Crystal	Symmetry	Theory	Result	experiment
monoclinic MgRu₃Sb₃	P2/m	r2SCAN+rVV10	ΔE_f -0.19 eV per atom	-
tetragonal CuAlSn₂P₄	I-4	r2SCAN+rVV10	density 4.30 g/cm³; cohesive energy of the solid 3.90 eV per atom	-
trigonal NiSe₂	P-3m1	r2SCAN+rVV10	ΔE_f -0.34 eV per atom	NiSe2 (Pa-3): formation enthalpy -115.5 kJ/mol (298.15 K, direct reaction calorimetry)
monoclinic NbO₂F	Cc	DFT (r2SCAN)	volume 17.2 Å3/atom	-